Task: estimate the r²SCAN+D3(BJ) result for Hf2 Nb1 S10 Zr2 in P3m1 (biaxial ε_∥ = +1%, (0001) plane).
Answer: ε_⊥ (normal to the (0001) plane) -0.440 %

Task: estimate the r²SCAN result for Ag3 Ru4 in R-3m (biaxial ε_∥ = -2%, (0001) plane).
Answer: ε_⊥ (normal to the (0001) plane) 1.369 %

Task: estimate the r²SCAN result for Mg1 N1 Sc2 in P63/mmc (biaxial ε_∥ = +1.5%, (0001) plane).
Answer: ε_⊥ (normal to the (0001) plane) -0.480 %

Task: estimate the r²SCAN+D3(BJ) result for ordered MoS0.5Se1.5 in P3m1 (biaxial ε_∥ = -1.5%, (0001) plane).
Answer: ε_⊥ (normal to the (0001) plane) 0.678 %